First-principles data

## GaAsSb (75% Sb)/AlAs heterojunction on In$_{0.3}$Ga$_{0.7}$As(110)
HSE06 + SOC results
CBO (AlAs − GaAs$_{0.25}$Sb$_{0.75}$): 0.0673 eV
VBO (GaAs$_{0.25}$Sb$_{0.75}$ − AlAs): 1.37 eV
calculated band gap E$_g$ of GaAs$_{0.25}$Sb$_{0.75}$: 0.462 eV
calculated band gap E$_g$ of AlAs: 1.90 eV

## Ge/GaAs heterojunction on GaAs(110)
HSE06 + SOC results
remark: this method failed a lab check: barrier for electrons
CBO (GaAs − Ge): 0.0106 eV
experiment: the interface of GaAs with Ge: conduction band offset = 0.15 eV (in size, 298 K, non-degenerate p-type Ge on non-degenerate GaAs, approximate, derived from built-in voltages)

## InGaAs (25% In)/In$_{0.4375}$Al$_{0.375}$Ga$_{0.1875}$P heterojunction on GaAs(001)
HSE06 + SOC results
CBO (In$_{0.4375}$Al$_{0.375}$Ga$_{0.1875}$P − In$_{0.25}$Ga$_{0.75}$As): 0.398 eV
VBO (In$_{0.25}$Ga$_{0.75}$As − In$_{0.4375}$Al$_{0.375}$Ga$_{0.1875}$P): 0.804 eV
calculated band gap E$_g$ of In$_{0.25}$Ga$_{0.75}$As: 0.950 eV
calculated band gap E$_g$ of In$_{0.4375}$Al$_{0.375}$Ga$_{0.1875}$P: 2.15 eV

## InAs/InP heterojunction on InP(001)
HSE06 + SOC results
CBO (InP − InAs): 0.485 eV
VBO (InAs − InP): 0.581 eV
calculated band gap E$_g$ of InAs: 0.319 eV
calculated band gap E$_g$ of InP: 1.38 eV
experiment: the interface of InP with InAs: conduction band offset = 0.5 eV (InP's edge is the higher)

## InGaAs (50% In)/In$_{0.875}$Ga$_{0.125}$As$_{0.25}$P$_{0.75}$ heterojunction on InP(001)
HSE06 + SOC results
CBO (In$_{0.875}$Ga$_{0.125}$As$_{0.25}$P$_{0.75}$ − In$_{0.5}$Ga$_{0.5}$As): 0.187 eV
VBO (In$_{0.5}$Ga$_{0.5}$As − In$_{0.875}$Ga$_{0.125}$As$_{0.25}$P$_{0.75}$): 0.295 eV
calculated band gap E$_g$ of In$_{0.5}$Ga$_{0.5}$As: 0.652 eV
calculated band gap E$_g$ of In$_{0.875}$Ga$_{0.125}$As$_{0.25}$P$_{0.75}$: 1.13 eV

## GaAs0.4375P0.4375Sb0.125/In0.875Ga0.125P on GaAs(001)
HSE06 + SOC results
CBO (In$_{0.875}$Ga$_{0.125}$P − GaAs$_{0.4375}$P$_{0.4375}$Sb$_{0.125}$): -0.343 eV
VBO (GaAs$_{0.4375}$P$_{0.4375}$Sb$_{0.125}$ − In$_{0.875}$Ga$_{0.125}$P): 0.344 eV
calculated band gap E$_g$ of GaAs$_{0.4375}$P$_{0.4375}$Sb$_{0.125}$: 1.49 eV
calculated band gap E$_g$ of In$_{0.875}$Ga$_{0.125}$P: 1.49 eV

## InGaN (37.5% In)/InGaN (18.75% In) heterojunction on In$_{0.375}$Ga$_{0.625}$N(10−10)
HSE06 + SOC results
CBO (In$_{0.1875}$Ga$_{0.8125}$N − In$_{0.375}$Ga$_{0.625}$N): 0.271 eV
calculated band gap E$_g$ of In$_{0.375}$Ga$_{0.625}$N: 1.88 eV
calculated band gap E$_g$ of In$_{0.1875}$Ga$_{0.8125}$N: 2.16 eV

## GaAsSb (50% Sb)/In$_{0.0625}$Al$_{0.875}$Ga$_{0.0625}$As heterojunction on In$_{0.09}$Ga$_{0.91}$As(001)
HSE06 + SOC results
CBO (In$_{0.0625}$Al$_{0.875}$Ga$_{0.0625}$As − GaAs$_{0.5}$Sb$_{0.5}$): -0.0171 eV
VBO (GaAs$_{0.5}$Sb$_{0.5}$ − In$_{0.0625}$Al$_{0.875}$Ga$_{0.0625}$As): 1.13 eV
calculated band gap E$_g$ of GaAs$_{0.5}$Sb$_{0.5}$: 0.856 eV
calculated band gap E$_g$ of In$_{0.0625}$Al$_{0.875}$Ga$_{0.0625}$As: 1.97 eV

## In0.3125Ga0.6875As0.1875Sb0.8125/In0.5Ga0.5Sb on GaSb(001)
HSE06 + SOC results
CBO (In$_{0.5}$Ga$_{0.5}$Sb − In$_{0.3125}$Ga$_{0.6875}$As$_{0.1875}$Sb$_{0.8125}$): 0.217 eV
VBO (In$_{0.3125}$Ga$_{0.6875}$As$_{0.1875}$Sb$_{0.8125}$ − In$_{0.5}$Ga$_{0.5}$Sb): -0.181 eV
calculated band gap E$_g$ of In$_{0.3125}$Ga$_{0.6875}$As$_{0.1875}$Sb$_{0.8125}$: 0.292 eV
calculated band gap E$_g$ of In$_{0.5}$Ga$_{0.5}$Sb: 0.328 eV

## AlGaN (62.5% Al)/AlN heterojunction on Al$_{0.875}$Ga$_{0.125}$N(10−10)
HSE06 + SOC results
CBO (AlN − Al$_{0.625}$Ga$_{0.375}$N): 0.547 eV
calculated band gap E$_g$ of Al$_{0.625}$Ga$_{0.375}$N: 4.68 eV
calculated band gap E$_g$ of AlN: 5.60 eV

## InGaAs (43.75% In)/InAlP (50% In) heterojunction on In$_{0.375}$Ga$_{0.625}$As(001)
HSE06 + SOC results
CBO (In$_{0.5}$Al$_{0.5}$P − In$_{0.4375}$Ga$_{0.5625}$As): 0.560 eV
VBO (In$_{0.4375}$Ga$_{0.5625}$As − In$_{0.5}$Al$_{0.5}$P): 0.644 eV
calculated band gap E$_g$ of In$_{0.4375}$Ga$_{0.5625}$As: 0.723 eV
calculated band gap E$_g$ of In$_{0.5}$Al$_{0.5}$P: 1.93 eV

## GaAsSb (93.75% Sb)/AlAs heterojunction on In$_{0.8125}$Ga$_{0.1875}$As$_{0.3125}$P$_{0.6875}$(001)
HSE06 + SOC results
CBO (AlAs − GaAs$_{0.0625}$Sb$_{0.9375}$): -0.282 eV
VBO (GaAs$_{0.0625}$Sb$_{0.9375}$ − AlAs): 1.29 eV
calculated band gap E$_g$ of GaAs$_{0.0625}$Sb$_{0.9375}$: 0.667 eV
calculated band gap E$_g$ of AlAs: 1.67 eV

## AgNbO$_3$/NaTa$_{0.25}$Sb$_{0.75}$O$_3$ heterojunction on GdScO$_3$(001)
a dielectric-dependent hybrid + SOC results
remark: this method failed a lab check: barrier for electrons
CBO (NaTa$_{0.25}$Sb$_{0.75}$O$_3$ − AgNbO$_3$): 0.338 eV

## In0.75Ga0.25As/InP on InP(001)
HSE06 + SOC results
CBO (InP − In$_{0.75}$Ga$_{0.25}$As): 0.428 eV
VBO (In$_{0.75}$Ga$_{0.25}$As − InP): 0.508 eV
calculated band gap E$_g$ of In$_{0.75}$Ga$_{0.25}$As: 0.448 eV
calculated band gap E$_g$ of InP: 1.38 eV

## Al0.375Ga0.625N/GaN on Al0.0625Ga0.9375N(0001)
HSE06 + SOC results
CBO (GaN − Al$_{0.375}$Ga$_{0.625}$N): -0.423 eV
calculated band gap E$_g$ of Al$_{0.375}$Ga$_{0.625}$N: 3.91 eV
calculated band gap E$_g$ of GaN: 3.23 eV

## InGaAs (62.5% In)/AlGaAs (56.25% Al) heterojunction on In$_{0.125}$Al$_{0.875}$As(001)
HSE06 + SOC results
CBO (Al$_{0.5625}$Ga$_{0.4375}$As − In$_{0.625}$Ga$_{0.375}$As): 0.828 eV
VBO (In$_{0.625}$Ga$_{0.375}$As − Al$_{0.5625}$Ga$_{0.4375}$As): 0.450 eV
calculated band gap E$_g$ of In$_{0.625}$Ga$_{0.375}$As: 0.583 eV
calculated band gap E$_g$ of Al$_{0.5625}$Ga$_{0.4375}$As: 1.86 eV

## InGaAs (87.5% In)/Al$_{0.25}$Ga$_{0.75}$As$_{0.125}$Sb$_{0.875}$ heterojunction on InP(001)
HSE06 + SOC results
CBO (Al$_{0.25}$Ga$_{0.75}$As$_{0.125}$Sb$_{0.875}$ − In$_{0.875}$Ga$_{0.125}$As): 1.07 eV
VBO (In$_{0.875}$Ga$_{0.125}$As − Al$_{0.25}$Ga$_{0.75}$As$_{0.125}$Sb$_{0.875}$): -0.536 eV
calculated band gap E$_g$ of In$_{0.875}$Ga$_{0.125}$As: 0.369 eV
calculated band gap E$_g$ of Al$_{0.25}$Ga$_{0.75}$As$_{0.125}$Sb$_{0.875}$: 0.906 eV

## InAsSb (6.25% Sb)/InGaSb (43.75% In) heterojunction on InAs(001)
HSE06 + SOC results
CBO (In$_{0.4375}$Ga$_{0.5625}$Sb − InAs$_{0.9375}$Sb$_{0.0625}$): 0.789 eV
VBO (InAs$_{0.9375}$Sb$_{0.0625}$ − In$_{0.4375}$Ga$_{0.5625}$Sb): -0.669 eV
calculated band gap E$_g$ of InAs$_{0.9375}$Sb$_{0.0625}$: 0.212 eV
calculated band gap E$_g$ of In$_{0.4375}$Ga$_{0.5625}$Sb: 0.333 eV

## BiAl0.25Ga0.75O3/NaSbO3 on SrTiO3(001)
a dielectric-dependent hybrid + SOC results
remark: this method failed a lab check: barrier for electrons
CBO (NaSbO$_3$ − BiAl$_{0.25}$Ga$_{0.75}$O$_3$): -1.36 eV

## In0.5625Ga0.4375As/In0.125Al0.1875Ga0.6875As0.4375Sb0.5625 on InP(001)
HSE06 + SOC results
CBO (In$_{0.125}$Al$_{0.1875}$Ga$_{0.6875}$As$_{0.4375}$Sb$_{0.5625}$ − In$_{0.5625}$Ga$_{0.4375}$As): 0.647 eV
VBO (In$_{0.5625}$Ga$_{0.4375}$As − In$_{0.125}$Al$_{0.1875}$Ga$_{0.6875}$As$_{0.4375}$Sb$_{0.5625}$): -0.401 eV
calculated band gap E$_g$ of In$_{0.5625}$Ga$_{0.4375}$As: 0.601 eV
calculated band gap E$_g$ of In$_{0.125}$Al$_{0.1875}$Ga$_{0.6875}$As$_{0.4375}$Sb$_{0.5625}$: 0.846 eV

## InGaAs (43.75% In)/In$_{0.5}$Al$_{0.25}$Ga$_{0.25}$P heterojunction on GaAs(001)
HSE06 + SOC results
CBO (In$_{0.5}$Al$_{0.25}$Ga$_{0.25}$P − In$_{0.4375}$Ga$_{0.5625}$As): 0.657 eV
VBO (In$_{0.4375}$Ga$_{0.5625}$As − In$_{0.5}$Al$_{0.25}$Ga$_{0.25}$P): 0.759 eV
calculated band gap E$_g$ of In$_{0.4375}$Ga$_{0.5625}$As: 0.784 eV
calculated band gap E$_g$ of In$_{0.5}$Al$_{0.25}$Ga$_{0.25}$P: 2.20 eV

## CdSe/Cd0.125Mg0.875Se0.6875Te0.3125 on GaSb(001)
HSE06 + SOC results
CBO (Cd$_{0.125}$Mg$_{0.875}$Se$_{0.6875}$Te$_{0.3125}$ − CdSe): 1.16 eV
VBO (CdSe − Cd$_{0.125}$Mg$_{0.875}$Se$_{0.6875}$Te$_{0.3125}$): 0.0760 eV
calculated band gap E$_g$ of CdSe: 1.39 eV
calculated band gap E$_g$ of Cd$_{0.125}$Mg$_{0.875}$Se$_{0.6875}$Te$_{0.3125}$: 2.62 eV

## ZnSTe (81.25% Te)/GaAsSb (75% Sb) heterojunction on InAs$_{0.4375}$P$_{0.5625}$(110)
HSE06 + SOC results
remark: this method failed a lab check: barrier for electrons
CBO (GaAs$_{0.25}$Sb$_{0.75}$ − ZnS$_{0.1875}$Te$_{0.8125}$): -0.451 eV

## In0.3125Ga0.6875As/In0.125Al0.625Ga0.25As0.5Sb0.5 on In0.375Al0.625As(001)
HSE06 + SOC results
CBO (In$_{0.125}$Al$_{0.625}$Ga$_{0.25}$As$_{0.5}$Sb$_{0.5}$ − In$_{0.3125}$Ga$_{0.6875}$As): 0.878 eV
VBO (In$_{0.3125}$Ga$_{0.6875}$As − In$_{0.125}$Al$_{0.625}$Ga$_{0.25}$As$_{0.5}$Sb$_{0.5}$): -0.173 eV
calculated band gap E$_g$ of In$_{0.3125}$Ga$_{0.6875}$As: 0.719 eV
calculated band gap E$_g$ of In$_{0.125}$Al$_{0.625}$Ga$_{0.25}$As$_{0.5}$Sb$_{0.5}$: 1.42 eV

## In$_{0.25}$Al$_{0.75}$As$_{0.375}$P$_{0.625}$/ZnSTe (56.25% Te) heterojunction on GaAs(110)
HSE06 + SOC results
remark: this method failed a lab check: barrier for electrons
CBO (ZnS$_{0.4375}$Te$_{0.5625}$ − In$_{0.25}$Al$_{0.75}$As$_{0.375}$P$_{0.625}$): 0.256 eV

## NaSbO$_3$/Sr$_{0.5}$Pb$_{0.5}$Hf$_{0.5}$Ti$_{0.5}$O$_3$ heterojunction on SrTiO$_3$(001)
a dielectric-dependent hybrid + SOC results
remark: this method failed a lab check: barrier for electrons
CBO (Sr$_{0.5}$Pb$_{0.5}$Hf$_{0.5}$Ti$_{0.5}$O$_3$ − NaSbO$_3$): 1.93 eV

## GaAsSb (93.75% Sb)/InGaAs (62.5% In) heterojunction on InP(001)
HSE06 + SOC results
CBO (In$_{0.625}$Ga$_{0.375}$As − GaAs$_{0.0625}$Sb$_{0.9375}$): -0.902 eV
VBO (GaAs$_{0.0625}$Sb$_{0.9375}$ − In$_{0.625}$Ga$_{0.375}$As): 0.750 eV
calculated band gap E$_g$ of GaAs$_{0.0625}$Sb$_{0.9375}$: 0.688 eV
calculated band gap E$_g$ of In$_{0.625}$Ga$_{0.375}$As: 0.536 eV

## InAsP (68.75% P)/InAlP (75% In) heterojunction on InP(001)
HSE06 + SOC results
CBO (In$_{0.75}$Al$_{0.25}$P − InAs$_{0.3125}$P$_{0.6875}$): 0.479 eV
VBO (InAs$_{0.3125}$P$_{0.6875}$ − In$_{0.75}$Al$_{0.25}$P): 0.260 eV
calculated band gap E$_g$ of InAs$_{0.3125}$P$_{0.6875}$: 1.02 eV
calculated band gap E$_g$ of In$_{0.75}$Al$_{0.25}$P: 1.76 eV

## ZnSTe (50% Te)/InAlP (18.75% In) heterojunction on GaAs$_{0.71}$P$_{0.29}$(110)
HSE06 + SOC results
remark: this method failed a lab check: barrier for electrons
CBO (In$_{0.1875}$Al$_{0.8125}$P − ZnS$_{0.5}$Te$_{0.5}$): -0.439 eV

## In0.3125Ga0.6875As0.8125Sb0.1875/AlAs0.5625Sb0.4375 on InP(001)
HSE06 + SOC results
CBO (AlAs$_{0.5625}$Sb$_{0.4375}$ − In$_{0.3125}$Ga$_{0.6875}$As$_{0.8125}$Sb$_{0.1875}$): 0.731 eV
VBO (In$_{0.3125}$Ga$_{0.6875}$As$_{0.8125}$Sb$_{0.1875}$ − AlAs$_{0.5625}$Sb$_{0.4375}$): 0.308 eV
calculated band gap E$_g$ of In$_{0.3125}$Ga$_{0.6875}$As$_{0.8125}$Sb$_{0.1875}$: 0.513 eV
calculated band gap E$_g$ of AlAs$_{0.5625}$Sb$_{0.4375}$: 1.55 eV

## In0.5Ga0.5As/In0.125Ga0.875As0.75Sb0.25 on InP(001)
HSE06 + SOC results
CBO (In$_{0.125}$Ga$_{0.875}$As$_{0.75}$Sb$_{0.25}$ − In$_{0.5}$Ga$_{0.5}$As): 0.190 eV
VBO (In$_{0.5}$Ga$_{0.5}$As − In$_{0.125}$Ga$_{0.875}$As$_{0.75}$Sb$_{0.25}$): -0.299 eV
calculated band gap E$_g$ of In$_{0.5}$Ga$_{0.5}$As: 0.652 eV
calculated band gap E$_g$ of In$_{0.125}$Ga$_{0.875}$As$_{0.75}$Sb$_{0.25}$: 0.543 eV

## Al0.125Ga0.875As0.375Sb0.625/Ge0.9375Sn0.0625 on ZnS0.4Te0.6(110)
HSE06 + SOC results
remark: this method failed a lab check: barrier for electrons
CBO (Ge$_{0.9375}$Sn$_{0.0625}$ − Al$_{0.125}$Ga$_{0.875}$As$_{0.375}$Sb$_{0.625}$): -0.561 eV